When C₁₈H₂₈CoN₆O₁₂ (P-1, no. 2) is calculated with r2SCAN+rVV10, the electron band mass is 14.00 m_0.
We ran DFT (r2SCAN) on Sb-121 Mossbauer data on CaPd₂Sb₂ (I4/mmm, no. 139) and found that its δIS (Sb, rel. to InSb) is 0.95 mm/s, its electric quadrupole interaction parameter eQV_zz for antimony is -7.34 mm/s, its Sb-site Vzz is 16.7 ×10²¹ V/m² and its Sb-site field-gradient asymmetry parameter is 0.00.